Calculated properties

tetragonal scheelite BiVO4, Pb substitutional on Bi (Pb(Bi)), 1 in every 4 substituted by PBEsol -> a-axis length 5.111 Å, unit-cell parameter c 11.57 Å, mean distance between the dopant and its 8 nearest neighbours 2.466 Å, lattice volume change on a per-atom basis -0.030 %
tetragonal IrRh4Al5 (P4/m) by PBEsol -> a-axis length 6.658 Å, unit-cell parameter c 2.973 Å
monoclinic In2Ga3P5 (Cm), Pb substitutional on Ga (Pb(Ga)) (site 3 of 3), 16.7% Pb-doped by PBE -> a-axis length 13.56 Å, cell parameter along the b axis 4.087 Å, unit-cell parameter c 9.991 Å, mean distance between the dopant and its 4 nearest neighbours 2.709 Å, lattice volume change on a per-atom basis 5.001 %
orthorhombic SiGe (Pmc2_1) by PBE -> a-axis length 3.960 Å, cell parameter along the b axis 5.591 Å, unit-cell parameter c 11.89 Å